r²SCAN run on Ga2STe2 (space group I4_1md), on the lattice of In2STe2 finished: calculated Eg (direct) = 0.874 eV